[r²SCAN] CaGdCuSeS2 (Cmcm): electron density of states mass = 1.4 m_e, effective density of conduction states at 300 K = 4.3e+19 per cm³, distance to the next conduction band of its spin = 0.44 eV, hole mass = 1.2 m_e, hole density of states mass = 2.4 m_e, effective density of valence states at 300 K = 9.2e+19 per cm³
[r²SCAN+U+rVV10] TlSrMnBr5 (C2/c): electron density of states mass = 2.9 m_e, effective density of conduction states at 300 K = 1.2e+20 per cm³, distance to the next conduction band of its spin = 0.10 eV, hole mass = 8.0 m_e, hole density of states mass = 7.9 m_e, effective density of valence states at 300 K = 5.6e+20 per cm³
[r²SCAN] Li2TaNbS4 (P-6m2): electron density of states mass = 2.0 m_e, effective density of conduction states at 300 K = 7.1e+19 per cm³, distance to the next conduction band = 0.51 eV, hole mass = 0.60 m_e, hole density of states mass = 0.59 m_e, effective density of valence states at 300 K = 1.1e+19 per cm³
[r²SCAN+rVV10] Na3PuBr6 (R3): electron density of states mass = 20 m_e, effective density of conduction states at 300 K = 2.3e+21 per cm³, distance to the next conduction band of its spin = 0.00 eV, distance to the conduction bottom of the other spin = 1.68 eV, hole density of states mass = 23 m_e, effective density of valence states at 300 K = 2.7e+21 per cm³
[r²SCAN+rVV10] C18H12FNO3 (P-1): electron density of states mass = 8.6 m_e, effective density of conduction states at 300 K = 6.4e+20 per cm³, distance to the next conduction band = 0.20 eV, hole mass = 11 m_e, hole density of states mass = 7.7 m_e, effective density of valence states at 300 K = 5.3e+20 per cm³
[r²SCAN] SrAg2GeSe2S2 (C2): electron density of states mass = 0.28 m_e, effective density of conduction states at 300 K = 3.8e+18 per cm³, distance to the next conduction band = 1.52 eV, hole mass = 0.41 m_e, hole density of states mass = 0.44 m_e, effective density of valence states at 300 K = 7.3e+18 per cm³
[r²SCAN+rVV10] Ca3LaBi3 (P213): electron density of states mass = 7.1 m_e, effective density of conduction states at 300 K = 4.8e+20 per cm³, distance to the next conduction band = 0.00 eV, hole mass = 0.33 m_e, hole density of states mass = 0.61 m_e, effective density of valence states at 300 K = 1.2e+19 per cm³
[r²SCAN+rVV10] Tl4YCl7 (C2/m): electron density of states mass = 0.91 m_e, effective density of conduction states at 300 K = 2.2e+19 per cm³, distance to the next conduction band = 0.18 eV, hole mass = 1.6 m_e, hole density of states mass = 2.6 m_e, effective density of valence states at 300 K = 1.1e+20 per cm³